In on Si's site next to Se on Si's site in diamond cubic Si (Fd-3m) (charge 0, spin 1/2, about C3v symmetry, nucleus: Si with 4 Si at 2.35 to 2.36 Å, 5.82 Å from the atom with the most spin, mean of 6 alike) was studied in HSE06 (remark: probably depends on the cell's size; the isotropic part lacks core polarization), where its isotropic ²⁹Si hyperfine coupling a equals -19.6 MHz and its axial ²⁹Si hyperfine coupling b (A∥ = a + 2b) equals -0.56 MHz.
Within DD-PBE0 on HSE06 geometries, Ti on the Si site paired with F on the C site (Ti_{Si}–F_{C}) in 4H-SiC (P6_3mc) (4H polytype, charge 0, spin 1/2, on the hexagonal site of Si and the quasi-cubic site of C, about Cs symmetry, nucleus: Si with 4 C at 1.88 to 1.90 Å, 5.21 Å from the atom with the most spin, mean of 2 alike) (remark: the isotropic part lacks core polarization) is found to have an isotropic ²⁹Si hyperfine coupling a of -19.0 MHz and an axial ²⁹Si hyperfine coupling b (A∥ = a + 2b) of -1.43 MHz.